DFT results

Q: What does r2SCAN meta-GGA give for Y₂NiRuHg₂Zn₆ (No. 160)?
A: The magnetic moment is 0.00 μB per atom.

Task: estimate the r2SCAN meta-GGA result for PuCmFe₄ (No. 164).
Answer: modulus of rigidity 13 GPa and elastic modulus (E) 38 GPa

Q: What does PBEsol+DMFT at 600 K give for Mg4VO5 (I4/m)?
A: The fractional character of one magnetic ion type at the poorer band-gap edge from DMFT is 0.00 %.

Q: What does r2SCAN meta-GGA give for NbGe₂ (No. 139) (spin polarisation off)?
A: The E_form is -0.24 eV per atom.
In the lab, NbGe2 (P6222) shows a formation enthalpy of -20.8 kcal/mol (298 K).